Simulation summary

With LDA, we obtain for TaCoNiPt intermetallic (F-43m) a density of states within about 0.2 eV of the Fermi energy of 0.595 states/eV per atom and an average band velocity magnitude at E_F of 3.254 10⁵ m/s.
Calculations on Bi2O2Te (I4/mmm) (+0.5% uniaxial strain along [110]) with MS2 yield a density of states within about 0.2 eV of the Fermi energy of 0.058 states/eV per atom.
Calculations on Fe5B2 (Cmmm) with mBEEF yield a density of states within about 0.2 eV of the Fermi energy of 0.429 states/eV per atom, a spin polarisation of the electronic states near the Fermi level of -0.32 % and a largest atomic spin magnetic moment of 2.684 Bohr magnetons.
Calculations on Nb2Au4Cd3 intermetallic (P-3m1) with LAK yield a density of states within about 0.2 eV of the Fermi energy of 0.526 states/eV per atom.